DFT results

Q: What does GGA-PBE give for PtNi2Cu4 (space group R3m) (+2% uniaxial strain parallel to [0001])?
A: The mean transverse strain ε_trans is -0.438 %.

Task: estimate the GGA-PBE result for Ti2VC3 (space group I4/mmm).
Answer: density of states N(E) averaged over approximately EF ± 0.2 eV 0.358 states/eV per atom

Q: What does DFT-LDA give for BaAl2HfO6 (space group R32)?
A: The ΔHf is -3.27 eV/atom.

Q: What does HSE give for montroydite (mercury(II) oxide)?
A: The calculated band gap is 2.25 eV.
When it is measured, the band gap is 2.2 eV.